Computed values

[PBEsol ΔSCF on r²SCAN geometries] a-Al2O3 between two TaN(001) contacts (4.8 extra O/nm²), added O atom (bonded to 4 Ta at 2.02 to 2.05 Å; 3.3 Å into the electrode from the electrode's outer plane) at interstitial O (3.3 Å into the electrode from the electrode's outer plane) in a stack (remark: atoms' shifts narrowly missed their lab check; one small model of the interface; the stack has a lower, rebuilt form; includes a wider rearrangement of the stack): O 1s XPS peak position in binding energy (EF = 0, calibrated to one measured peak) = 531.53 eV
[optB86b-vdW on r²SCAN geometries] TiN (Fm-3m, cubic), vacancy-assisted Zn migration, replacing nitrogen, with a nitrogen-site vacancy as its partner (remark: not checked against measurements): vacancy–solute binding energy, positive for attraction = -0.01 eV
[PBEsol + non-self-consistent spin-orbit coupling on rescaled r²SCAN geometries] MoP (P-6m2), free-standing 1.12 nm thick (10-10) film, 8 atomic layers, unlike faces with the top one P-terminated, with 9.7 Cl atoms/nm² adsorbed in an ordered layer on the top face, 300 K, current along [0001] (remark: not checked against measurements; the adsorbed atoms are so close that they probably repel and overlap): width-normalised ballistic conductance for a chemical potential shift of -0.2 eV = 9.89 G₀/nm, width-normalised ballistic conductance for a chemical potential shift of -0.1 eV = 7.86 G₀/nm, width-normalised ballistic conductance for a chemical potential shift of +0.1 eV = 7.42 G₀/nm, width-normalised ballistic conductance for a chemical potential shift of +0.2 eV = 8.04 G₀/nm
[scalar-relativistic r²SCAN] isolated neutral As–Mo diatomic system, lowest state identified, spin-unrestricted SCF: difference between the numbers of majority- and minority-spin electrons at 0.3 Å = 1, difference between the numbers of majority- and minority-spin electrons at 0.35 Å = 1, difference between the numbers of majority- and minority-spin electrons at 0.4 Å = 1, difference between the numbers of majority- and minority-spin electrons at 0.45 Å = 3, difference between the numbers of majority- and minority-spin electrons at 0.5 Å = 1, difference between the numbers of majority- and minority-spin electrons at 0.6 Å = 1
[optB88-vdW//rev-vdW-DF2] the reaction CH3C* → CH3* + C* on Si-terminated TiSi(210) (axes b < c < a) (remark: not checked against measurements; the surface itself rearranges): reaction energy at infinite separation of the adsorbed species = 0.86 eV
[DFT-PBEsol] wurtzite ZnO with Na on 4.17% of the cation sites and Ga on 4.17% of the cation sites, stress-free, one quasi-random Zn44Na2Ga2O48 cell (remark: not checked against measurements): thickness-mode electromechanical coupling coefficient kt² = 7.1 %
[PBE0-D3(BJ)//ωB97X-D3(BJ)] the gas-phase dissociative electron attachment e⁻ + GaMe2(AsH3) → GaMe(AsH3) + CH3⁻ (remark: not checked against measurements): thermodynamic threshold energy at 0 K = 1.66 eV
[ωB97M-V/SMD//B3LYP-D4] Mo-O hydrolysis step in acidic wet etching of MoO3 (modeled by the MoO2(OH)-OMoO2OH cluster) with aqueous H3O⁺, hydrolysis reaction, 3 additional explicit waters, etchant concentration 1 mol/L (remark: this method missed its lab check; rough, as its top isn't a saddle; probably too high, as the hydronium must stay beside the bond; the metal has fewer neighbors than in many solids, so may react far more easily than its film; the metal may hold too few waters; ωB97M-V's barriers on metals are below measured ones; forms with a further bridge, which can be much lower, were left out): ΔG‡ at 25 °C (maximum rise in G from the reactants or any prior minimum) = 59.8 kJ mol⁻¹, log10 of the reaction rate per bond in 1/s from the Eyring equation at 25 °C with 1 M etchant = 2.3
[r²SCAN+rVV10] P-doped silica glass (PSG, atomic P/Si = 1/8, Si32P4O74 supercell), one NH3 molecule, at the transition state in one cell's bottleneck window, ringed by 7 silicon, 2 phosphorus and 9 oxygen atoms, centered 2.32 Å from the nearest atom of the unperturbed matrix, closest approach 2.05 Å between hydrogen and oxygen (remark: the glass is a bond-switching model): ω_harm of the guest (highest mode, fixed host) = 3600 cm-1, 2nd highest harmonic eigenfrequency of the guest with the glass immobilised = 3570 cm-1, 3rd highest harmonic vibrational wavenumber of the guest in the rigid glass = 3460 cm-1, 4th highest harmonic normal-mode frequency of the gas species with the glass network fixed = 1650 cm-1, 5th highest harmonic normal-mode frequency of the gas species with the glass network fixed = 1630 cm-1, 6th highest harmonic normal-mode frequency of the gas species with the glass network fixed = 1140 cm-1
[DFT-r2SCAN] In2O3 (Ia-3) with F on 4.17% of the O sites (1.9×10²¹ cm⁻³), periodic array of neutral dopants, at the undoped r2SCAN lattice, no spin-orbit coupling (remark: not checked against measurements): valence-band shift ΔEv relative to the undoped crystal, aligned at the host cores = -0.050 eV, valence-band-edge spectral weight after doping = 96 %, atom-projected weight of F at the valence band edge EV = 0.1 %, ΔE_CBM (doped minus undoped, host cores aligned) = -0.137 eV, spectral weight retained by the conduction band edge = 99 %, fluorine character of the conduction band edge = 0.7 %
[r²SCAN+rVV10] amorphous Al2O3 with 7.2 OH per nm², band of the bend of OH bonded to two Al (the 5th highest in wavenumber of 6 such; one mode per cell), 1.1 nm² cell (remark: such values missed their lab check in r2SCAN+rVV10; one small patch, and a learned potential made the glass): harmonic normal-mode frequency = 875 cm-1, ν̃_harm with H replaced by ²H = 691 cm-1
[rev-vdW-DF2] SiClI2* on Ni/Si-terminated NiSi(111): minimum bond length from adsorbed-species silicon to surface nickel = 2.19 angstrom, minimum bond length from adsorbed-species iodine to surface silicon = 2.69 angstrom, Cl–Si bond length in the adsorbate = 2.08 angstrom, longest Si–I bond in the adsorbed species = 2.76 angstrom
[B2GP-PLYP-D3(BJ)//ωB97X-D3(BJ)] gaseous FeCl2(CO)4⁺, doublet, cation of: tetracarbonyldichloroiron: E_elec(S = 3/2) − E_elec(S = 1/2) = 0.33 eV, electronic energy of the sextet relative to the doublet = 0.37 eV
[optB88-vdW//rev-vdW-DF2] *CH2C(C)CC(CH)CH2 → *CH2C(C)CC(CH)CH + *H over Ru(10-15) (remark: the same calculation in rev-vdW-DF2 missed its lab check): activation energy from the adsorbed reactant = 1.14 eV
[rev-vdW-DF2] TiSi2(131) surface step CH2N(ad) → CH2(ad) + N(ad) (Strukturbericht C54, Si/Ti-terminated, cell edges a < b < c) (remark: not checked against measurements): reaction energy at infinite separation of the adsorbed species = -0.56 eV
[DFT-r2SCAN] zinc-blende SiGe, point defect Fe_i, alloy with ordered site occupancies, energetically preferred defect structure taken separately for each charge (remark: not checked against measurements): one third of the trace of the isotropic elastic dipole tensor, Tr(P)/3, in the 0 charge state (positive if the defect expands the lattice) = 1.2 eV
[B2GP-PLYP-D3(BJ)//ωB97X-D3(BJ)] gas-phase ion-pair formation e⁻ + Rh(Me-amd)(CO) → Rh(Me-amd)⁻ + CO⁺ + e⁻, Me-amd: N,N'-dimethylacetamidinato (remark: not checked against measurements; a ground state's spin is unsure): thermodynamic threshold energy at 0 K = 16.39 eV
[r²SCAN-D4/SMD//B3LYP-D4] aqueous cleavage of the Ti-N bond of Ti(OH)3-NHTi(OH)3 (a cluster model of the oxidised surface of a nitride of Ti) by oxalic acid, extra explicit waters: 3, etchant: 1 M, path: new group binds to the metal first (remark: this method missed its lab check; rough, as its top isn't a saddle; the metal has fewer neighbors than in many solids, so may react far more easily than its film; the metal may hold too few waters; ωB97M-V's barriers on metals are below measured ones; forms with a further bridge, which can be much lower, were left out): ΔG‡ at 25 °C (maximum rise in G from the reactants or any prior minimum) = 64.5 kJ mol⁻¹, log10 of the reaction rate per bond in 1/s from the Eyring equation at 25 °C with 1 M etchant = 1.5
[CCSD(T)//ωB97X-D3(BJ)] gas-phase negative ion formation via e⁻ + GaBrI → GaBr⁻ + I (remark: not checked against measurements): thermodynamic threshold energy at 0 K = 0.54 eV
[LAK on r²SCAN geometries] amorphous indium gallium zinc oxide with an atomic ratio of In:Ga:Zn = 3:1:2, Ga atom (bonded to 4 O at 1.86 to 1.90 Å), pristine structure from quench run 5 (remark: such values missed their lab check; a learned potential made the glass): nuclear quadrupole coupling constant C_Q of ⁷¹Ga = 20.9 MHz
[RPBE//rev-vdW-DF2] reaction MoHCp(CO)3(g) + 5 HCOOH(g) → Mo(s) + 13 CO(g) + 8 H2(g) (remark: this method missed its lab check, putting depositions too far uphill): reaction energy without zero-point or thermal corrections = 12.47 eV, reaction free energy at 200 °C with each gas at 1 bar = 0.31 eV, reaction free energy at 300 °C with each gas at 1 bar = -1.77 eV, reaction free energy at 400 °C with each gas at 1 bar = -3.86 eV
[DFT (LDA)] tetragonal (P42/nmc) ZrO2 with Y on 6.25% of the cation sites, Ti on 3.12% of the cation sites and compensating vacancies on 1.56% of the O sites, stress-free, one quasi-random Zr29Y2TiO63 cell (remark: not checked against measurements): minimum pseudocubic lattice parameter = 5.048 angstrom, second-longest pseudocubic lattice parameter = 5.048 angstrom, length of the longest pseudocubic cell edge = 5.090 angstrom
[ωB97M-V//ωB97X-D3(BJ)] gas-phase dissociation InMePh⁺ → InMe + Ph⁺ (remark: not checked against measurements): dissociation energy (T = 0 K) = 3.86 eV
[DFT-PBEsol] monoclinic (P21/c) ZrO2 with Sc on 6.25% of the cation sites and compensating vacancies on 1.56% of the O sites, clamped to the polar phase's (001) plane at +2% biaxial strain, in its own lowest orientation, one quasi-random Zr30Sc2O63 cell (remark: not checked against measurements): total energy relative to the ferroelectric orthorhombic (Pca2_1) film = -82.9 meV per formula unit
[ωB97M-V//r²SCAN+rVV10] amorphous Si3N4 with 4.3 NH2 and 4.3 NH per nm², carrying the product of N-H* + Ru(C6H6)(chd) → N-Ru(C6H6)(chd·H)*, reaction Ru(C6H6)(chd·H)* + H2 → RuH(C6H6)* + chd·H2, slab cell with a surface area of 1.16 nm² (remark: not checked against measurements; its edge-sharing tetrahedra may be unusually reactive; one patch of a glass that a learned potential made; other bonds change too; the precursor's own reaction is doubtful; the slab has a lower form): reaction energy before product desorption, relative to the separated reactants = -0.49 eV, ΔEr for non-interacting reactants going to non-interacting products = 1.63 eV, gaseous product desorption energy = 2.12 eV
[DFT-r2SCAN] Rh atom inserted into amorphous TaN, largest interstitial voids as initial sites, relaxed, arithmetic mean over sites (remark: a learned potential made the glass): Bader charge of Rh at its equilibrium site = -0.44 e, V_Bader(Rh) at the energy minimum = 17.7 Å³, Rh magnetic moment at the energy minimum = 0.0 μ_B, nearest-neighbour distance from Rh at its equilibrium position = 2.10 angstrom
[rev-vdW-DF2] Si(111) with 100% of its topmost atoms present as Si–H (one H each), band of the Si-H stretch of SiH bonded to three Si (5 modes per cell) at the reacting site before the step Si-H* + Hf(NEtMe)4 → Si-Hf(NEtMe)3* + HNEtMe, A_cell = 1.2 nm²: avg. bond length (stretching bonds) = 1.508 angstrom
[RPBE on r²SCAN+rVV10 geometries] one K atom on a free-standing pristine TiS2 monolayer with the octahedral 1T structure (remark: not checked against measurements): cross-layer diffusion barrier starting at the landing site = 5.52 eV
[LAK + Landauer transport] Σ5 (310) symmetric tilt grain boundary about the [001] axis in L12 Al3Sc, with Cu substituting for Al, number of solute atoms per unit GB area = 1.89 nm⁻² (remark: the same calculation in r2SCAN missed its lab check on pure metals' clean boundaries; may not be converged): excess specific resistance relative to the clean boundary = 0.14 fΩ m², specific resistance = 1.95 fΩ m², mean electron reflectance = 52.9 %, Landauer conductance divided by cross-sectional area = 0.2717 ×10¹⁵ S/m²
[PBEsol on r²SCAN+rVV10 geometries] a shorted capacitor of wurtzite AlN (0001) between Rh(111) electrodes, 8 cation planes thick, fcc Rh strained to fit the film, abrupt single-domain model (remark: the same calculation in r2SCAN+rVV10 missed its lab check; includes any change in the interface's bonding): ferroelectric modulation of the electron barrier height (polarisation away from minus towards the electrode) = 0.05 eV
[r²SCAN+rVV10] clean GaN(0001) with a 2×2 Ga-adatom reconstruction, reaction N2H4(g) → N2H3* + H* (dissociative adsorption; N2H3 goes to the Ga rest atom and H to the Ga adatom) at an adatom and the nearest rest atom (bare Ga and bare Ga), lateral cell area of 1.05 nm²: QTAIM (Bader) charge of the reacting N atom at the transition state = -0.85 e, QTAIM (Bader) charge of the reacting H atom at the transition state = -0.14 e
[DFT-r2SCAN] a Ge dangling bond (backed by two O and one Ge) with added H near the interface of GeO2 on Ge(001) (model 2), 1.2 Å into the amorphous GeO2 from interface 1 (remark: one site in one model; a lower structure may be missing; not checked against measurements): binding energy (positive = bound) relative to interstitial H located 8.6 Å into the Ge, with the Fermi level at the Ge valence band maximum = 1.99 eV, energy released on capture of an interstitial H atom from 8.6 Å inside the Ge with the Fermi level midway between the VBM and CBM of Ge = 2.26 eV, Eb (relative to H_i at 8.6 Å depth in Ge, EF = EC of Ge, positive if bound) = 2.26 eV